{"compound": "Nb3TiN6", "space_group": "P21/m", "method": "r2SCAN", "density ρ [g cm⁻³]": 6.46, "formation energy ΔEcp relative to the most competing phases [meV per atom]": 144, "E_coh [eV/atom]": 6.39, "N(EF) [per eV per atom]": 0.19}
{"compound": "HgKSb", "space_group": "P63/mmc", "system": "(11-24) facet", "method": "r2SCAN", "valence band maximum below the vacuum level [eV]": 4.08}
{"compound": "trigonal Te", "space_group": "P3121", "method": "r²SCAN+rVV10", "enthalpy of formation [eV/atom]": 0.00, "expt.": "Te (amorphous): formation enthalpy = 2.7 kcal/mol, or 0.117 eV/atom (298 K)"}
{"compound": "AlLaSrO4", "space_group": "P212121", "method": "r2SCAN", "enthalpy of formation [eV/atom]": -3.43}
{"compound": "LuAG (Al5Lu3O12)", "system": "Sc in an interstitial position (Sc(i))", "method": "the study of a defect (r²SCAN, against HSE06's band edges)", "defect formation energy (DFE) with EF at the center of the band gap, under defect-favoring growth conditions [eV]": 2.41, "energy to form the interstitial from its elemental reservoir at a mid-gap Fermi level [eV]": 1.02, "ΔHf of the defect at EF = E_VBM + Eg/2 on its energetically preferred site, in its most favorable growth limit [eV]": 2.41}
{"compound": "Co4Ti4Ge7", "space_group": "I4/mmm", "system": "(301) facet, no spin", "method": "r2SCAN", "specific surface energy [J m⁻²]": 1.73}
{"compound": "CuK2AsSe4", "space_group": "Fddd", "method": "r2SCAN", "B0 [GPa]": 16}
{"compound": "La2MnTiO6", "space_group": "P21/c", "system": "face: (0 1 0)", "method": "r²SCAN+U", "OER overpotential [V]": 1.13, "ΔG(OH* → O*) [eV]": 1.08, "Gibbs free energy of OH adsorption [eV]": -0.47}
{"compound": "AlMgLa3SrO8", "space_group": "Amm2", "system": "(110) facet", "method": "r2SCAN", "specific surface energy [J m⁻²]": 1.20}
{"compound": "CsAsSe3", "space_group": "P21", "method": "DD-RSH-CAM with spin-orbit coupling", "calculated difference between the lowest direct and fundamental band gaps (E_dir − Eg) in DD-RSH-CAM [eV]": 0.01}
{"compound": "Al4FeMn3", "space_group": "P4/mmm", "method": "r2SCAN", "charge-current spin polarization Pj (majority spin positive) [%]": -26, "ħω_p (minimum over directions) [eV]": 3.11, "intraband plasma frequency maximised over crystal directions [eV]": 4.39, "product of bulk resistivity and electron mean free path [10⁻¹⁶ Ω m²]": 16.3, "ρλ figure of merit along the optimum axis [10⁻¹⁶ Ω m²]": 12.8, "ρλ figure of merit along the least favorable axis [10⁻¹⁶ Ω m²]": 18.8}
{"compound": "β-Nb2N", "system": "(11-21) facet", "method": "PBEsol", "specific surface energy [J m⁻²]": 2.54}
{"compound": "In2Ag", "space_group": "Fm-3m", "method": "r2SCAN", "magnetic moment [Bohr magnetons per atom]": 0.00}
{"compound": "MoP4", "space_group": "C2/c", "method": "PBEsol", "G [GPa]": 102, "Young modulus [GPa]": 248}
{"compound": "Nb2Ru5Si3", "space_group": "R-3m", "method": "r2SCAN", "density ρ [g cm⁻³]": 9.31, "E_coh [eV/atom]": 6.36, "N(EF) [per eV per atom]": 0.58}
{"compound": "scheelite-type YAsO4", "space_group": "I41/a", "system": "(001) facet", "method": "r²SCAN+rVV10", "specific surface energy [J m⁻²]": 1.12}
{"compound": "Sn2Ba3", "space_group": "R-3", "method": "r²SCAN+rVV10", "average volume per atom [Å³/atom]": 44.2}
{"compound": "InBa4I3", "space_group": "P2/c", "system": "(100) facet", "method": "r²SCAN+rVV10", "specific surface energy [J m⁻²]": 0.38}
{"compound": "Ir3Ba2O10", "space_group": "C2/m", "method": "r2SCAN", "largest atomic magnetic moment [μ_B]": 0.83, "volume magnetization μ0M [T]": 0.00, "absolute value of the spin polarization at EF [%]": 0.00}
{"compound": "Zr2Hf2N3", "space_group": "C2/m", "system": "(31-1) facet, sites: 2", "method": "RPA, on RPBE's structures", "CO adsorption energy (RPA) [eV]": -3.29}
{"compound": "Ga2HgTe4", "space_group": "I-42m", "system": "(102) facet", "method": "r²SCAN+rVV10", "specific surface energy [J m⁻²]": 0.43}
{"compound": "Al16Fe3Y4", "space_group": "Pm", "system": "neutral vacancy on the Fe sublattice (V(Fe)), Fe-rich", "method": "r2SCAN", "formation energy [eV]": 0.15}
{"compound": "Sr23CaNi24O72", "space_group": "Cm", "method": "r²SCAN+U", "density ρ [g cm⁻³]": 5.32, "formation energy ΔEcp relative to the most competing phases [meV per atom]": 2}
{"compound": "BaP10", "space_group": "Cmc21", "system": "(010) facet", "method": "r2SCAN", "valence band maximum below the vacuum level [eV]": 4.13}